DFT results

| compound | space group | method | result |
|---|---|---|---|
| HfSSe | P3m1 | PBE+D3(BJ) | elastic stiffness coefficient c33 44.41 GPa; elastic stiffness coefficient c44 12.63 GPa |
| InGaAl4Sb6 | P3m1 | DFT-PBE | elastic stiffness coefficient c33 92.60 GPa; elastic stiffness coefficient c44 23.71 GPa |
| WS2 | P63/mmc, No. 194 | GFN1-xTB (tight binding) | elastic stiffness coefficient c33 81.89 GPa; elastic stiffness coefficient c44 12.41 GPa; ν_H 0.256 |
| YFe2Si2 | I4/mmm, No. 139 | DFT-PBEsol | elastic stiffness coefficient c33 228.0 GPa; elastic stiffness coefficient c44 95.70 GPa; ν_H 0.262; longitudinal sound velocity v_l (polycrystalline) 6.783 km s⁻¹; polycrystalline transverse sound velocity 3.854 km s⁻¹; θ_D from elastic constants 523.4 K |
| NiAs-type MoN | - | DFT-PBE | elastic stiffness coefficient c33 570.2 GPa; elastic stiffness coefficient c44 77.25 GPa; ν_H 0.344; longitudinal sound velocity v_l (polycrystalline) 7.426 km s⁻¹; polycrystalline transverse sound velocity 3.624 km s⁻¹; θ_D from elastic constants 559.9 K |
| Hf2S3Se | P3m1 | PBE+D3(BJ) | elastic stiffness coefficient c33 44.12 GPa; elastic stiffness coefficient c44 12.49 GPa; ν_H 0.211 |
| ordered CdS0.5Te0.5 | P-4m2, No. 115 | PBE+D3 | elastic stiffness coefficient c33 56.35 GPa; elastic stiffness coefficient c44 16.18 GPa; ν_H 0.375; longitudinal sound velocity v_l (polycrystalline) 3.484 km s⁻¹; polycrystalline transverse sound velocity 1.558 km s⁻¹; θ_D from elastic constants 168.9 K |
| Ga3AlP2As2 | P-4m2 | DFT-PBEsol | elastic stiffness coefficient c33 117.9 GPa; elastic stiffness coefficient c44 58.88 GPa |